PET-OMat-S (machine-learned potential) predicts that Cs4Cu3NiAs4 [P1] has an E_f of -0.29 eV per atom.

OFR2 gives substitutional arsenic on the phosphorus site in Rh4SiP [R-3m] (1 in every 4 substituted) (remark: doubtful: it includes the strain energy of another functional's geometry) an energy of substitution of 1.04 eV.

mBEEF gives ScSb (11-20) [P6_3/mmc] (thickness t = 4.1 Å) (remark: doubtful: it includes the strain energy of another functional's geometry) a surface energy per unit area of 0.73 J m-2.

PET-OMat-S (machine-learned potential) gives In2BiS [Fddd] a mean atomic volume of 27.5 Å^3/atom.

PBEsol+DMFT predicts that Ti2NiAl3 [P63/mmc] has a largest persistent d-electron local moment in the paramagnet of 0.423 μB, a largest equal-time local magnetic moment of any d shell of 1.681 μB and a quasiparticle mass enhancement of 1.336.

HISS predicts that PtIn5 (100) [P2_1/m] (thickness t = 12.5 Å) (remark: doubtful: it includes the strain energy of another functional's geometry) has a surface energy per unit area of 0.61 J m-2.

EAM (force field) predicts that Ta2Al (101) [I4/mcm] (thickness t = 17.8 Å) has a surface energy per unit area of 1.50 J m-2.

r2SCAN meta-GGA gives the (101) surface of HfVAu4 [P4/mmm] (12.8 Å film) an electron work function of 4.82 eV.

HSEsol+SOC predicts that RhPt2Ni2Al5 (110) [P4/mmm] (thickness t = 4.2 Å) has a near-Fermi-level density of states (DOS, window half-width ≈ 0.2 eV) of 0.412 states/eV per atom.

DFT (PBEsol) predicts that VMn2Ga (110) [Fm-3m] (thickness t = 8.1 Å) (remark: doubtful) has a net spin moment of 0.72 Bohr magnetons per atom.

GW (G₀W₀@r2SCAN) gives the (110) surface of Sr2CaBN3 [P4/mmm] (7.8 Å film) a computed minimum direct band gap of 2.410 eV.

r2SCAN meta-GGA predicts that ordered In0.3Ga0.5Al0.2P0.6As0.4 [C2] has a direction-averaged hole mass mh (harmonic mean) of 0.206 m₀ and an excess enthalpy over a mechanical mixture of I-4m2 In4AlP3As2 and I-4m2 Ga4AlP3As2 of 15.76 meV atom⁻¹.